Computed values

Crystal & System & Method & Quantum tunnelling correction factor at 100 °C from the Eckart model for the highest transition state & Quantum tunnelling correction factor at 200 °C from the Eckart model for the highest transition state & Quantum tunnelling correction factor at 300 °C from the Eckart model for the highest transition state & Quantum tunnelling correction factor at 400 °C from the Eckart model for the highest transition state \\
\hline
gas-phase reaction Si(CH3)3(OCH3) + Si(OH)(OSiH3)3 → Si(CH3)3(OSi(OSiH3)3) + CH3OH & second reactant: a molecular model of a lone silanol; surface modeled: silica & ωB97M-V//ωB97X-D3(BJ) & 1 & 1 & 1 & 1 \\